orthorhombic SnGe2O6 [C222] (at 4 GPa) was studied in SevenNet-0 (machine-learned potential), where its average volume per atom equals 17.7 Å^3/atom.
Within PBE, trigonal VSiC2 [P3m1] (no spin) is found to have an average volume per atom of 11.1 Å^3/atom.
tetragonal NaLi2CuO2 [I4mm] (+1.5% biaxial strain in the (001) plane) was studied in SevenNet-l3i5 (machine-learned potential), where its average volume per atom equals 12.4 Å^3/atom.
Within PBE, trigonal MgZn5O6 [P31m] (-2.25% biaxial strain in the (0001) plane) is found to have an average volume per atom of 12.1 Å^3/atom.